{"compound": "CsMg4SbBi2", "space_group": "P4/mmm", "method": "DFT-PBEsol", "remark": "doubtful", "mean electronic relative permittivity": 10.76, "long-wavelength refractive index (mean over directions)": 3.279}
{"compound": "ZrAl3-type Pd3In", "space_group": "I4/mmm", "system": "-0.5% biaxial strain in the (110) plane", "method": "DFT (r2SCAN)", "volume [Å³ per atom]": 16}
{"compound": "C10H6Cl2N2S2", "space_group": "P-1", "system": "at 4 GPa", "method": "PBEsol+D3(BJ)", "calculated smallest direct gap [eV]": 1.807}
{"compound": "Sn4GeSi7", "space_group": "P3m1", "method": "hybrid DFT (HSE06)", "remark": "doubtful: the gap is so narrow that the bands may be crossed or inverted", "calculated smallest direct gap [eV]": 0.364}